Computed values

| crystal | space group | system | theory | remark | result |
|---|---|---|---|---|---|
| monoclinic ZrO₂ (P21/c) containing Mo substituents at 12.5% of cation sites, with charge neutrality kept by cation vacancies at 6.25% of cation sites | - | zero external stress, random alloy modelled by one Zr₂₆Mo₄O₆₄ SQS | r2SCAN+rVV10 | - | mean net Bader charge of Mo 2.82 e; mean net Bader charge of Zr 2.68 e; mean net Bader charge of O -1.26 e |
| amorphous MoN | - | without spin | r2SCAN | a learned potential made the glass | mean Mo Bader charge 1.40 e; mean N Bader charge -1.40 e |
| Mo₂C | Pbcn | - | r2SCAN | - | mean Bader charge on molybdenum 0.80 e; mean Bader charge on carbon -1.61 e |
| Mo₂N | I4₁/amd | - | r2SCAN | - | mean Bader charge on molybdenum 0.79 e; mean Bader charge on nitrogen -1.57 e |